According to r2SCAN, Hf₂TaNi [P4/mmm] (remark: without LO-TO splitting) has a highest optical phonon frequency at Γ of 171 1/cm.
At the HISS level, RbNaPtH2 [R3m] shows a theoretical energy gap of 2.8 eV.
According to HSE06, V₃Mo₅ [P4/mmm] (-1% biaxial strain in the (001) plane) has a theoretical energy gap of 0.0 eV.
According to MVS, Ga₃AlSbAs₃ [Pmm2] (remark: doubtful) has a hole effective mass (harmonic mean over directions) of 0.241 m₀.
At the PBEsol level, ordered Cs₀.₇₅K₀.₂₅Au [Pm-3m] (remark: without LO-TO splitting) shows a highest optical phonon frequency at Γ of 70 1/cm.
According to PET-OMat-S (machine-learned potential), Ba₃SrCd₂S₆ [Cm] has a minimum optical phonon frequency ω_min at the Γ point (imaginary modes negative) of 34.99 1/cm.
According to optB88-vdW, Zn₃Ag₃Al₂ [P-62m] (remark: doubtful: it includes the strain energy of another functional's geometry) has a formation energy from the elements of 0.0 eV atom⁻¹.
According to PET-OMAD-S (machine-learned potential), Al₇P₄Sb₃ [R3m] has a minimum optical phonon frequency ω_min at the Γ point (imaginary modes negative) of 33.96 1/cm, a directionally averaged lattice thermal conductivity κ_L at 300 K of 17.58 W/(m·K), a κ_L perpendicular to c at 300 K of 21.09 W/(m·K), a phonon thermal conductivity along the c-axis at 300 K of 10.55 W/(m·K) and a mean phonon thermal conductivity κ_ph at 300 K, excluding phonon-isotope scattering of 17.72 W/(m·K).